F2/monoclinic HfO2(001) adsorption system, bare surface, coverage 0.95 per nm², reacted: split into 2 × F (on Hf), 1 F-F bond opened by r2SCAN+rVV10 (remark: the surface is metastable, as it has a lower form) -> nonlocal dispersion term of the adsorption energy -0.19 eV